Computed values

TiCu<sub>2</sub>Ga<sub>7</sub> in I4/mmm was studied in DFT-r2SCAN, where its density ρ equals 7.02 g cm⁻³, its decomposition energy (negative if stable) equals 49 meV/atom, its cohesive energy equals 3.40 eV/atom and its D(E<sub>F</sub>) equals 0.36 per eV per atom. Ca<sub>4</sub>N<sub>2</sub>Cl in R-3m was studied in DFT-r2SCAN, where its density ρ equals 2.51 g cm⁻³, its decomposition energy (negative if stable) equals 3 meV/atom, its cohesive energy equals 4.17 eV/atom and its D(E<sub>F</sub>) equals 0.11 per eV per atom.